DFT results

When orthorhombic GePtS in Pca21 is calculated with r2SCAN+rVV10, the magnetic moment is 0.00 μB per atom.

When trigonal Br2Pb2Se in P-3m1 is calculated with r2SCAN+rVV10, the magnetic moment is 0.00 μB per atom.

We ran r2SCAN+rVV10 on orthorhombic BaCuS3Y in Cmcm and found that its magnetic moment is 0.00 μB per atom.

We ran r²SCAN on SrPd in Cmcm and found that its magnetic moment is 0.00 μB per atom.

We ran r²SCAN on CsTl3I4 in R-3m and found that its magnetic moment is 0.00 μB per atom.

When tetragonal PoSiTi in P4/nmm is calculated with r2SCAN+rVV10, the magnetic moment is 0.00 μB per atom.

When hexagonal Re3TcTh2 in P63/mmc is calculated with r²SCAN, the magnetic moment is 0.00 μB per atom.

We ran rev-vdW-DF2 on gamma-InSe in R3m and found that its magnetic moment is 0.00 μB per atom.

When Hf2BTe in P63/mmc is calculated with r²SCAN, the magnetic moment is 0.00 μB per atom.

We ran r²SCAN on trigonal HfLi6N6Ti2 in P-3 and found that its magnetic moment is 0.00 μB per atom.

When HfMoSb4 in Cm is calculated with r²SCAN, the magnetic moment is 0.00 μB per atom.

When tetragonal K2MoO6Ti in P4mm is calculated with r²SCAN, the magnetic moment is 0.00 μB per atom.

We ran r2SCAN+rVV10 on RbGeI3 in P212121 and found that its magnetic moment is 0.00 μB per atom.

We ran vdW-DF3-opt2 on cubic CdTe and found that its magnetic moment is 0.00 μB per atom.

We ran r²SCAN on Nb2Be3B in P-6m2 and found that its magnetic moment is 0.00 μB per atom.

When Pr3InO in Pm-3m is calculated with r²SCAN (remark: 4f moments left out), the magnetic moment is 0.00 μB per atom.

When Mg2IrPt2Zn in P3m1 is calculated with r²SCAN, the magnetic moment is 0.00 μB per atom.

When rhombohedral AsSc2Se in R-3m is calculated with r²SCAN, the magnetic moment is 0.00 μB per atom.

We ran r2SCAN+rVV10 on trigonal Br2HK3 in P-3m1 and found that its magnetic moment is 0.00 μB per atom.

When NaCdAs in P4/nmm is calculated with r2SCAN+rVV10, the magnetic moment is 0.00 μB per atom.

When rhombohedral AlPS3Zn3 in R3m is calculated with GGA-PBE, the magnetic moment is 0.00 μB per atom.

We ran r²SCAN on trigonal Al2BaH2 in P-3m1 and found that its magnetic moment is 0.00 μB per atom.

When tetragonal H3Li3Pd in P4/nmm is calculated with r²SCAN, the magnetic moment is 0.00 μB per atom.

When fresnoite (Ba2O8Si2Ti) is calculated with r²SCAN, the magnetic moment is 0.00 μB per atom.

We ran r²SCAN on monoclinic CN2Pb in C2/m and found that its magnetic moment is 0.00 μB per atom.

When SrNb2O6 in P-31m is calculated with r²SCAN, the magnetic moment is 0.00 μB per atom.

When rhombohedral Mg3TeZn in R3m is calculated with r2SCAN+rVV10, the magnetic moment is 0.00 μB per atom.

We ran r²SCAN on Ca(SCN)2 in P-421m and found that its magnetic moment is 0.00 μB per atom.

We ran GGA-PBEsol on LaPdSi in P-6m2 and found that its magnetic moment is 0.00 μB per atom.

We ran r2SCAN+rVV10 on grumiplucite (Bi2HgS4) in C2/m and found that its magnetic moment is 0.00 μB per atom.

When rhombohedral AsMoTe in R-3m is calculated with r2SCAN+D4, the magnetic moment is 0.00 μB per atom.

We ran GGA-PBEsol on Sc2CuGa in Fm-3m and found that its magnetic moment is 0.00 μB per atom.